{"compound": "orthorhombic Y-Ru-Ga compound Y₃Ru₃Ga", "space_group": "Cmcm, orthorhombic", "method": "r²SCAN", "PDOS(EF) of yttrium 4d orbitals per eV per atom of Y": 0.43, "PDOS(EF) of ruthenium 4d orbitals per eV per atom of Ru": 0.76, "PDOS(EF) of gallium 4s orbitals per eV per atom of Ga": 0.017, "PDOS(EF) of gallium 4p orbitals per eV per atom of Ga": 0.20}
{"compound": "tetragonal LiSr₂AgO₄ (lithium strontium silver oxide)", "space_group": "P4/mmm, tetragonal", "method": "r²SCAN", "nearest-neighbour Ag–O distance [angstrom]": 2.01, "nearest-neighbour Li–O distance [angstrom]": 2.03, "nearest-neighbour Sr–O distance [angstrom]": 2.64}
{"compound": "tetragonal GdPt₂Si₂ (gadolinium platinum silicide)", "space_group": "P4/nmm, tetragonal", "method": "r²SCAN", "occupation n_3p per Si atom": 2.8, "centre of gravity of the occupied Si 3p states with respect to the Fermi energy [eV]": -4.31}
{"compound": "monoclinic RbPO₃ (rubidium polyphosphate)", "space_group": "P2₁/c, monoclinic", "method": "r²SCAN", "elastic constant C46 [GPa]": 1.2}
{"compound": "tetragonal LaRh₂SnSb (lanthanum rhodium tin antimonide)", "space_group": "P4/nmm, tetragonal", "method": "r²SCAN", "nearest-neighbour Rh–Sb distance [angstrom]": 2.57, "nearest-neighbour Rh–Sn distance [angstrom]": 2.66, "nearest-neighbour La–Rh distance [angstrom]": 3.41}
{"compound": "rhombohedral Fr-K-Au-Bi compound FrK₂Au₃Bi₂", "space_group": "R3̄m, rhombohedral", "method": "r²SCAN+rVV10", "energy spacing of the two uppermost valence bands [eV]": 0.25}
{"compound": "orthorhombic TlCrPa₂O₈ (thallium chromium protactinium oxide)", "space_group": "Cmmm, orthorhombic", "method": "r²SCAN", "electron DOS effective mass [m_0]": 0.86, "effective density of states at the conduction band edge at 300 K [cm^-3]": 2e+19, "energy of the next same-spin conduction band above the lowest conduction band [eV]": 0.78, "mh [m_0]": 27, "density-of-states mass md* for holes [m_0]": 16, "effective density of states at the valence band edge at 300 K [cm^-3]": 1.6e+21}
{"compound": "orthorhombic Bi₃GaSe₆ (bismuth gallium selenide)", "space_group": "Cmc2₁, orthorhombic", "method": "r²SCAN+rVV10", "occupation n_4p per Se atom": 4.5, "band center ε_4p − E_VBM of occupied Se states [eV]": -2.07}
{"compound": "hexagonal AuAgCuMg₃Y₃", "space_group": "P6̄, hexagonal", "method": "r²SCAN", "occupation n_4d per Y atom": 2.3, "centre of gravity of the occupied Y 4d states with respect to the Fermi energy [eV]": -1.76, "occupation n_3d per Cu atom": 9.8, "centre of gravity of the occupied Cu 3d states with respect to the Fermi energy [eV]": -3.12, "occupation n_4d per Ag atom": 9.8, "centre of gravity of the occupied Ag 4d states with respect to the Fermi energy [eV]": -5.35}
{"compound": "monoclinic Ru₂ReN₁₀H₃₀Cl₁₀", "space_group": "C2/m, monoclinic", "method": "r²SCAN+rVV10", "main component Vzz of the EFG tensor at Ru [×10²¹ V/m²]": -22.3, "asymmetry parameter of the electric field gradient at Ru": 0.34, "Ru quadrupolar coupling magnitude [MHz]": 249, "highest pure quadrupole resonance frequency of ruthenium [MHz]": 73.0, "main component Vzz of the EFG tensor at Re [×10²¹ V/m²]": 7.31, "asymmetry parameter of the electric field gradient at Re": 0.93}
{"compound": "rhombohedral UNpO₄ (uranium neptunium oxide)", "space_group": "R3̄m, rhombohedral", "method": "r²SCAN+U shifted to the HSE06 gap", "computed excess of the optical onset over the energy gap [eV]": 0.00, "direct absorption onset at α = 10 μm⁻¹ [eV]": 2.09, "α_dir(589 nm) [per μm]": 12, "maximum theoretical PV efficiency for a 0.5-micrometer-thick absorber (direct absorption only) [%]": 25.2}
{"compound": "monoclinic Ra₂LuB₂O₆Cl", "space_group": "P2₁/m, monoclinic", "method": "r²SCAN", "average Bader volume per Ra atom [Å3]": 28.2, "average Bader volume per Lu atom [Å3]": 11.8, "average Bader volume per B atom [Å3]": 1.7, "average Bader volume per O atom [Å3]": 15.4, "average Bader volume per Cl atom [Å3]": 32.9}
{"compound": "GaP3O9", "space_group": "P21/c", "method": "r²SCAN shifted to the HSE06 gap", "static index of refraction (electronic only)": 1.51, "high-frequency dielectric constant": 2.29, "refractive index at a wavelength of 589 nm": 1.52, "optical birefringence (λ → ∞)": 0.011, "optical anisotropy Δn (589 nm)": 0.011, "Abbe value": 82}
{"compound": "monoclinic RuAc₂O₆H", "space_group": "P2₁/c, monoclinic", "method": "r²SCAN", "E_form [eV/atom]": -2.43}
{"compound": "rhombohedral CeCs₂Te₃O₁₂", "space_group": "R3̄m, rhombohedral", "method": "r²SCAN", "E_form [eV/atom]": -1.74}
{"compound": "triclinic Gd₃NCl₆", "space_group": "P1̄, triclinic", "method": "r²SCAN", "ΘCW [K]": -12}
{"compound": "tetragonal Sr₃Fe₂TiO₉ (strontium iron titanium oxide)", "space_group": "P4/mmm, tetragonal", "method": "r²SCAN+U", "CIELAB lightness": 51, "CIELAB red-green coordinate a*": 1, "CIELAB b*": -14, "C* (CIELAB color)": 14}
{"compound": "trigonal Rb₃PaU₂O₉ (rubidium protactinium uranium oxide)", "space_group": "P3̄m1, trigonal", "method": "r²SCAN", "E_form [eV/atom]": -3.24}
{"compound": "BaPdCuAl", "space_group": "R3m", "method": "r²SCAN", "occupation n_5p per Ba atom": 6.0, "centre of gravity of the occupied Ba 5p states with respect to the Fermi energy [eV]": -14.04, "occupation n_4d per Pd atom": 9.5, "centre of gravity of the occupied Pd 4d states with respect to the Fermi energy [eV]": -3.37, "occupation n_3d per Cu atom": 9.8, "centre of gravity of the occupied Cu 3d states with respect to the Fermi energy [eV]": -3.07}
{"compound": "Cu6TiGeSe8", "space_group": "F-43m", "method": "r²SCAN", "elastic shear modulus [GPa]": 15.8, "modulus of elasticity in tension [GPa]": 44.1, "Poisson ratio": 0.40, "density [g/cm^3]": 5.53, "incompressibility K [GPa]": 71.6, "elastic anisotropy (universal index)": 1.4}
{"compound": "tetragonal HfPt₅Si (hafnium platinum silicide)", "space_group": "P4/mmm, tetragonal", "method": "r²SCAN", "bulk modulus B0 [GPa]": 241}
{"compound": "rhombohedral RbTcCl₆ (rubidium technetium chloride)", "space_group": "R3̄m, rhombohedral", "method": "r²SCAN+rVV10", "main component Vzz of the EFG tensor at Rb [×10²¹ V/m²]": -0.49, "asymmetry parameter of the electric field gradient at Rb": 0.00, "Rb quadrupolar coupling magnitude [MHz]": 1.57, "highest pure quadrupole resonance frequency of rubidium [MHz]": 0.785, "main component Vzz of the EFG tensor at Tc [×10²¹ V/m²]": -5.20, "asymmetry parameter of the electric field gradient at Tc": 0.00}
{"compound": "Sr3Ru4O12", "space_group": "I4/mmm", "method": "r²SCAN", "occupation n_4d per Ru atom": 5.8, "centre of gravity of the occupied Ru 4d states with respect to the Fermi energy [eV]": -4.27, "occupation n_2p per O atom": 5.0, "centre of gravity of the occupied O 2p states with respect to the Fermi energy [eV]": -3.85}
{"compound": "cubic Sc-Nb-W compound ScNbW₄", "space_group": "F4̄3m, cubic", "method": "r²SCAN", "elastic constant C11 [GPa]": 332, "elastic constant C12 [GPa]": 171, "elastic constant C44 [GPa]": 110}